Calculated properties

formula, symmetry, system, functional, remark, room-temperature resistivity [μΩ·cm]
WTa3, Cmmm, -, r2SCAN, -, 13.8
NbV2N, #12, -, PBEsol, -, 24.9
TaMoW2, #10, -, r2SCAN, -, 4.5
Zr3AgZn2, #99, -, r2SCAN, -, 45.2
TiIrSi2, #26, -, r2SCAN, -, 59.3
TaWGe2Si2, #65, -, r2SCAN, -, 13.5
Y3Ru2Zn, P4/mmm, -, PBEsol, -, 17.0
RhCu2, #71, -, r2SCAN, -, 9.7
CaScCu2Si2, P-3m1, on the lattice of CaScCu2Ga2, PBEsol, -, 24.2
Nb2WMoC4, #8, -, PBEsol, -, 40.2
Cu2NiSn, #123, -, r2SCAN, -, 8.6
Mg3Sc3Pt2, P-62m, -, r2SCAN, -, 36.5
Cu6InSn, P-6m2, -, PBEsol, -, 6.7
Ti4AlSiC2, P-6m2, -, r2SCAN, -, 19.5
Ni2As, #71, -, PBEsol, -, 12.2
RhCu5, #155, -, r2SCAN, -, 6.5
TiIr2Al, #139, -, PBEsol, -, 21.6
TiZn2Sn, P4/mmm, -, r2SCAN, -, 9.8
Sc3PdNi2, #123, -, r2SCAN, -, 10.6
Mo2PtNi, #25, -, r2SCAN, -, 20.4
HfTa3CN3, #221, -, PBEsol, doubtful, 33.7
Ti2Te, I4/mmm, -, PBEsol, -, 20.2
MgPd2Cu, #123, -, r2SCAN, -, 4.0
SrAlSi, #109, lattice parameters set to SrGaSi values, PBEsol, -, 69.2